First-principles data

gaseous CdMe2, name: dimethylcadmium by CCSD(T)//ωB97X-D3(BJ) (remark: not checked against measurements) => adiabatic ionisation energy 8.59 eV
(001) face of silicon (2×1 structure, rest of the surface covered with H), band of the Ge-H stretch of GeH2 bonded to two Si (the lower in wavenumber of 2 such; one mode per cell) at the reacting site before the step Cl* + H* → HCl(g) (with one atom from each of two neighbouring top atoms that aren't dimerised (SiH-Cl and GeH-H); each site atom also has an outer H), 2.4 nm² supercell by r2SCAN+rVV10 => avg. bond length (stretching bonds) 1.539 angstrom, bond-parallel Cartesian force constant k∥ between the two bonded atoms 14.8 eV/Å²
polar orthorhombic Hf0.5Zr0.5O2 whose cation sites are 12.5% Al and 6.25% Ce, with 3.12% of the O sites vacant to compensate, fully relaxed, single Hf13Zr13Al4Ce2O62 SQS by GGA-PBEsol => tr(ε^S)/3 (static, relative) 28.3, ε11^S (static, a = long axis) 22.9, static dielectric constant along b at fixed strain 27.0, static relative permittivity εr along the polar c-axis at constant strain 35.0
SiH3CH3 on Si-terminated Mo3Si(110) by RPBE//rev-vdW-DF2 (remark: the same calculation in rev-vdW-DF2 missed its lab check) => energy of adsorption (negative = exothermic) -0.75 eV, ΔEf (vs. CH4(g), SiH4(g), H2(g)) -0.43 eV
the transition state of the gas-phase reaction SiCl(CH3)3 + cyclo[OSiH2OSiH2OSiH2OSiH2] → Si(CH3)3(OSiH2OSiH2OSiH2OSiH2Cl), singlet path; second reactant: a molecular model of a siloxane ring of four Si; surface modeled: silica by ωB97X-D3(BJ) => abs(ν_imag) 102 cm-1, q_Hirshfeld (first reactant fragment) -0.08 e
substrate-free film of 6 cation layers cut parallel to (001) from crystalline GeO2 of the α-PbO2 structure type (Pbcn), indexing cell: 4.3 × 5.3 × 4.8 Å, adsorbates: none by r2SCAN+rVV10 (remark: the same calculation in HSE06 missed its lab check; the k-mesh can miss a band edge) => IE from the bulk valence band edge (two-face mean) 8.11 eV
Σ41 (910)[001] symmetric tilt grain boundary in fcc Rh by GGA-PBEsol (remark: not checked against measurements) => work of separation 4.28 J/m²
cubic tungsten in Im-3m, 1/2⟨111⟩ dislocation of screw character, b = 1/2⟨111⟩, line direction ⟨111⟩, dislocation dipole array with core separation 24 Å by GGA-PBEsol (remark: not checked against measurements) => min. ΔV_Voronoi/V_bulk at the core 0.1 %, max. ΔV/V_bulk of the atomic Voronoi cells at the core 3.4 %